Calculated properties

reaction RuCp2(g) + 10 NH3(g) → Ru(s) + 10 HCN(g) + 15 H2(g) / CCSD(T) with measured sublimation enthalpies / Δ_rH(298 K) 16.07 eV
reaction MoO2F2(g) + 6 HCOOH(g) → Mo(s) + 6 CO2(g) + 3 H2(g) + 2 H2O(g) + 2 HF(g) / CCSD(T) with measured sublimation enthalpies / Δ_rH(298 K) -1.68 eV